Computed values

formula & case & method & remark & result \\
\hline
amorphous HfO2 with 6.7 OH per nm² & reaction O-H* + HfCp2Cl2 → O-Hf(C5H5)Cl2* + CpH (HfCp2Cl2 = dichlorobis(cyclopentadienyl)hafnium) at a full inhibitor layer of (dimethylamino)trimethylsilane (bound by SiMe3(NMe2) + H* → SiC3H9* + C2H7N; 2.5 per nm²), less one molecule per cell,, 1.19 nm² cell & r²SCAN+rVV10 & not checked against measurements; from a constrained structure, not a true saddle; one patch of a glass that a learned potential made & apparent activation energy relative to the separated reactants 1.30 eV; reaction barrier from the adsorbed state 2.36 eV; ΔE‡ shift of the TS level by the inhibitor (inhibited − uninhibited, best site on each) 2.00 eV \\
amorphous Si$_{40}$O$_{70}$ cell representing SiOₓ at x = 1.75 & reaction Si-O + NH3 → Si-NH2 + H-O of one molecule with one Si-O bond, one site picked for a low-lying product, d(Si–O) = 1.63 Å, ∠Si–O–Si = 139°, attacked Si bound to 4 O, leaving O to 2 Si & rev-vdW-DF2 on r²SCAN+rVV10 geometries & barely checked against measurements; the glass is a bond-switching model; probably about 0.2 eV too low, to judge by coupled cluster on molecules & transition-state energy relative to the gas-phase molecule and pristine glass 0.59 eV; activation energy E$_a$ from the lowest-energy pre-reaction state at the bond 0.93 eV \\
a-Al$_2$O$_3$ with an OH site density of 7.2 sites/nm² & reaction O-H* + Ru(EtCp)2 → O-Ru(EtCp)* + EtCpH (Ru(EtCp)2 = bis(ethylcyclopentadienyl)ruthenium) at a full inhibitor layer of butylphosphonic acid (bound by BuPO3H2 + OH* → PC4H10O3* + H2O; 5.4 per nm²), less one molecule per cell,, A = 1.11 nm² per cell & rev-vdW-DF2//r²SCAN+rVV10 & not checked against measurements; a structure isn't fully relaxed; from a constrained structure, not a true saddle; one patch of a glass that a learned potential made; the reference layer relaxed to a lower form; the slab has a lower form & apparent activation energy relative to the separated reactants 5.84 eV; reaction barrier from the adsorbed state 6.57 eV; ΔE‡ shift of the TS level by the inhibitor (inhibited − uninhibited, best site on each) 4.90 eV \\
bare Co(0001) slab & reaction [C5H7O2]* + Hf(NMe2)4 → NMe2* + [C5H7O2]Hf(NMe2)3* (Hf(NMe2)4 = tetrakis(dimethylamido)hafnium) at a full inhibitor layer of acetylacetone (enol) (bound by Hacac → C5H7O2* + ½ H2; 2.7 per nm²), less one molecule per cell,, A = 1.47 nm² per cell & optB88-vdW//r²SCAN+rVV10 & not checked against measurements; from a constrained structure, not a true saddle & apparent activation energy relative to the separated reactants -0.31 eV; reaction barrier from the adsorbed state 0.41 eV \\
bare Ru(0001) slab & reaction RuCpEt(CO)2 → Ru(C5H5)Et(CO)* + CO* (RuCpEt(CO)2 = dicarbonyl(cyclopentadienyl)(ethyl)ruthenium) at a full inhibitor layer of butanethiol (bound by BuSH → C4H9S* + ½ H2; 5.7 per nm²), less one molecule per cell,, A = 1.57 nm² per cell & rev-vdW-DF2//r²SCAN+rVV10 & not checked against measurements; the inhibitors move aside, over an unknown barrier; the top may be a constrained point on the way into the layer & apparent activation energy relative to the separated reactants 1.18 eV; ΔE‡ shift of the TS level by the inhibitor (inhibited − uninhibited, best site on each) 3.83 eV \\
amorphous Al$_2$SiO$_5$ network & reaction Si-O + NH3 → Si-NH2 + H-O of one molecule with one Si-O bond, single typical site, bond length 1.66 Å, target Si coordination: 4 O, leaving O coordination: 1 Si and 2 Al, angles to the bond at O: 106°, 116° & PBE0-D3(BJ) on r²SCAN+rVV10 geometries & barely checked against measurements; a learned potential made the glass; other bonds change too; probably about 0.2 eV too low, to judge by coupled cluster on molecules; the search is unsure in glasses with a metal; the attacked bond doesn't fully break & transition-state energy relative to the gas-phase molecule and pristine glass 1.94 eV \\
NH$_2$/NH-terminated amorphous Si$_3$N$_4$ (4.3 NH$_2$/nm², 4.3 NH/nm²) & reaction [C5H7O2]* + HfCp(NMe2)3 → NMe2* + [C5H7O2]Hf(C5H5)(NMe2)2 (HfCp(NMe2)3 = (cyclopentadienyl)tris(dimethylamido)hafnium) at a full inhibitor layer of acetylacetone (enol) (bound by Hacac + NH2* → C5H7O2* + NH3; 3.4 per nm²), less one molecule per cell,, A = 1.16 nm² per cell & HSE06-D3(BJ)//r²SCAN+rVV10 & not checked against measurements; from a constrained structure, not a true saddle; its edge-sharing tetrahedra may be unusually reactive; one patch of a glass that a learned potential made; the slab has a lower form & apparent activation energy relative to the separated reactants 3.70 eV; reaction barrier from the adsorbed state 4.58 eV \\
bare Cu(111) slab & reaction [C6H13S]* + HfCp(NMe2)3 → NMe2* + [C6H13S]Hf(C5H5)(NMe2)2 (HfCp(NMe2)3 = (cyclopentadienyl)tris(dimethylamido)hafnium) at a full inhibitor layer of hexanethiol (bound by HexSH → C6H13S* + ½ H2; 6.1 per nm²), A = 1.48 nm² per cell & r²SCAN+rVV10 & not checked against measurements; a structure isn't fully relaxed; a surface atom is drawn up, over an unknown barrier; from a constrained structure, not a true saddle & apparent activation energy relative to the separated reactants 3.47 eV; reaction barrier from the adsorbed state 3.97 eV \\
a-SiO$_2$ with an OH site density of 4.1 sites/nm² & reaction O-H* + AlMe2(OiPr) → O-AlMe(OiPr)* + CH4 (AlMe2(OiPr) = isopropoxodimethylaluminium) at a full inhibitor layer of acetic acid (bound by AcOH + OH* → C2H3O2* + H2O; 3.4 per nm²), less one molecule per cell,, A = 1.45 nm² per cell & ωB97M-V//r²SCAN+rVV10 & not checked against measurements; one patch of a glass that a learned potential made; the slab has a lower form & apparent activation energy relative to the separated reactants -0.47 eV; reaction barrier from the adsorbed state 0.96 eV; ΔE‡ shift of the TS level by the inhibitor (inhibited − uninhibited, best site on each) 0.47 eV; reaction energy with the products still adsorbed, referenced to the separated reactants -2.34 eV; E(separated products) − E(separated reactants) -2.64 eV \\
amorphous Si$_{36}$N$_{22}$C$_{28}$H$_{54}$ (SiCN:H, [H] = 39 at.%) & reaction Si-H + HCl → Si-Cl + H2 of one molecule with one Si-H bond, average of 3 typical bonds & PBE0-D3(BJ) on r²SCAN+rVV10 geometries & barely checked against measurements; the glass is a bond-switching model; probably about 0.2 eV too low, to judge by coupled cluster on molecules & transition-state energy relative to the gas-phase molecule and pristine glass 1.08 eV; activation energy E$_a$ from the lowest-energy pre-reaction state at the bond 1.55 eV \\
amorphous SiBCN (hydrogen content 8 at.%, cell composition Si$_{28}$B$_{24}$N$_{54}$C$_8$H$_{10}$) & reaction B-C + H2 → B-H + H-C of one molecule with one B-C bond, one reaction site chosen for its low-lying saddle point, scissile bond 1.64 Å, target B with a first shell of 1 N and 2 C, leaving C with 2 B and 2 Si at 91°, 117° and 121° to the scissile bond & PBE0-D3(BJ) on r²SCAN+rVV10 geometries & barely checked against measurements; the glass is a bond-switching model; other bonds change too; this glass's gap and easiest reactions may be those of defects; probably about 0.2 eV too low, to judge by coupled cluster on molecules & transition-state energy relative to the gas-phase molecule and pristine glass 0.47 eV; activation energy E$_a$ from the lowest-energy pre-reaction state at the bond 0.65 eV \\
bare Pt(111) slab & reaction [C2H4O]H* + HfCl4 → [C2H4O]HfCl3* + HCl at a full inhibitor layer of ethanol (bound by EtOH → C2H5O* + ½ H2; 4.2 per nm²), A = 1.67 nm² per cell & optB88-vdW//r²SCAN+rVV10 & not checked against measurements; from a constrained structure, not a true saddle; the reference layer relaxed to a lower form & apparent activation energy relative to the separated reactants -0.28 eV; reaction barrier from the adsorbed state 1.15 eV \\
bare Mo(110) slab & reaction [C6H17N2Si]* + Mo(cht)(CO)3 → [C6H17N2Si]Mo(cht)(CO)2* + CO (Mo(cht)(CO)3 = tricarbonyl(cycloheptatriene)molybdenum) at a full inhibitor layer of bis(dimethylamino)dimethylsilane (bound by SiMe2(NMe2)2 → SiC6H17N2* + ½ H2; 2.0 per nm²), A = 1.54 nm² per cell & optB88-vdW//r²SCAN+rVV10 & not checked against measurements; an unconfirmed saddle & apparent activation energy relative to the separated reactants 0.95 eV; reaction barrier from the adsorbed state 1.79 eV \\
bare W(110) & reaction Hf(OtBu)4 → Hf(OtBu)3* + OtBu* (Hf(OtBu)4 = tetrakis(tert-butoxo)hafnium) at a full inhibitor layer of (dimethylamino)trimethylsilane (bound by SiMe3(NMe2) → SiC5H14N* + ½ H2; 2.0 per nm²), 1.48 nm² cell & rev-vdW-DF2//r²SCAN+rVV10 & not checked against measurements; from a constrained structure, not a true saddle; the inhibitors move aside, over an unknown barrier & apparent activation energy relative to the separated reactants 3.41 eV; reaction barrier from the adsorbed state 4.05 eV; ΔE‡ shift of the TS level by the inhibitor (inhibited − uninhibited, best site on each) 5.65 eV \\
bare TiN(100) slab & reaction Ru(EtCp)(dmpd) → Ru(EtCp)* + dmpd* (Ru(EtCp)(dmpd) = (2,4-dimethylpentadienyl)(ethylcyclopentadienyl)ruthenium) at a full inhibitor layer of pyridine (bound by pyridine → C5H4N* + ½ H2; 4.5 per nm²), less one molecule per cell,, A = 1.78 nm² per cell & r²SCAN+rVV10 & not checked against measurements; a structure isn't fully relaxed; from a constrained structure, not a true saddle & apparent activation energy relative to the separated reactants 6.54 eV; ΔE‡ shift of the TS level by the inhibitor (inhibited − uninhibited, best site on each) 6.46 eV \\
amorphous CaMgSi$_2$O$_6$ network & reaction Si-O + H2O → Si-OH + H-O of one molecule with one Si-O bond, one reaction site chosen for a low transition state: 1.61 Å bond, attacked Si 4-fold coordinated by O, leaving O linked to 1 Si and 3 Ca, making angles of 94°, 105° and 136° with the bond & rev-vdW-DF2 on r²SCAN+rVV10 geometries & barely checked against measurements; a learned potential made the glass; other bonds change too; probably about 0.2 eV too low, to judge by coupled cluster on molecules; the search is unsure in glasses with a metal; the highest of 2 saddles; the attacked bond doesn't fully break & transition-state energy relative to the gas-phase molecule and pristine glass 0.31 eV \\
amorphous HfSiO$_4$ network & reaction Hf-O + H2O → Hf-OH + H-O of one molecule with one Hf-O bond, for one 2.24 Å Hf–O linkage taken as typical, its attacked Hf having 6 bonds to O and its outgoing O having 1 to Si and 2 to Hf, at 104° and 127° to the linkage & r²SCAN+rVV10 & barely checked against measurements; a learned potential made the glass; other bonds change too; probably about 0.2 eV too low, to judge by coupled cluster on molecules; the search is unsure in glasses with a metal; the attacked bond doesn't fully break & transition-state energy relative to the gas-phase molecule and pristine glass 0.25 eV \\
non-crystalline SiO$_2$ with 1 mol of OH per 6 mol of Si (simulation cell Si$_{36}$O$_{75}$H$_6$) & reaction Si-OH + H2 → Si-H + H2O of one molecule with one Si-OH bond, for one reaction site picked to give a low-energy transition state, where O joining 1 H and 1 Si at 114° is displaced from Si bonded to 4 O, breaking a 1.62 Å bond & r²SCAN on r²SCAN+rVV10 geometries & barely checked against measurements; the glass is a bond-switching model; probably about 0.2 eV too low, to judge by coupled cluster on molecules; the highest of 2 saddles & transition-state energy relative to the gas-phase molecule and pristine glass 2.30 eV; activation energy E$_a$ from the lowest-energy pre-reaction state at the bond 2.34 eV \\
amorphous Si$_{40}$C$_{44}$H$_{60}$ (SiC:H, [H] = 42 at.%) & reaction Si-C + H2 → Si-H + H-C of one molecule with one Si-C bond, average of 3 typical bonds & PBE0-D3(BJ) on r²SCAN+rVV10 geometries & barely checked against measurements; the glass is a bond-switching model; probably about 0.2 eV too low, to judge by coupled cluster on molecules & transition-state energy relative to the gas-phase molecule and pristine glass 2.80 eV; activation energy E$_a$ from the lowest-energy pre-reaction state at the bond 2.82 eV \\
PSG with a 1:8 P:Si atomic ratio (modeled as Si$_{32}$P$_4$O$_{74}$) & reaction Si-O + HBr → Si-Br + H-O of one molecule with one Si-O bond, for one representative 1.62 Å Si–O bond, attacked Si coordinated by 4 O, leaving O by 2 Si, Si–O–Si angle 148° & r²SCAN on r²SCAN+rVV10 geometries & barely checked against measurements; the glass is a bond-switching model; probably about 0.2 eV too low, to judge by coupled cluster on molecules & transition-state energy relative to the gas-phase molecule and pristine glass 2.24 eV; activation energy E$_a$ from the lowest-energy pre-reaction state at the bond 0.93 eV \\
porous OSG low-k dielectric (SiCOH) with Si:CH3 = 3:2 (represented by Si$_{27}$C$_{18}$O$_{45}$H$_{54}$) & reaction Si-CH3 + HF → Si-F + CH4 of one molecule with one Si-CH3 bond, at one 1.84 Å bond picked for a low transition state, with the attacked Si bonded to O at 1.62, O at 1.62, O at 1.63 and C at 1.84 Å, and the leaving C to H at 1.09, H at 1.10, H at 1.10 and Si at 1.84 Å at angles of 110°, 111° and 111° to the bond & rev-vdW-DF2 on r²SCAN+rVV10 geometries & barely checked against measurements; the glass is a bond-switching model; probably about 0.2 eV too low, to judge by coupled cluster on molecules & transition-state energy relative to the gas-phase molecule and pristine glass 1.31 eV; activation energy E$_a$ from the lowest-energy pre-reaction state at the bond 1.71 eV \\
Si(100)-(2×1), with one H on each dimer atom, carrying the product of Si-H* + RuCpEt(CO)2 → Si-RuEt(CO)2* + CpH & reaction RuEt(CO)2* + H2 → RuH(CO)2* + C2H6 (with further changes of bonds), A = 1.18 nm² per cell & rev-vdW-DF2//r²SCAN+rVV10 & not checked against measurements; a lower path may exist & apparent activation energy relative to the separated reactants 0.00 eV \\